| Formula | Space group | Functional | Top edge of the filled d states [eV] |
|---|---|---|---|
| FeSi-type AuBe | - | DFT (r2SCAN) | -3.56 |
| AuAl | P213 | DFT (r2SCAN) | -4.68 |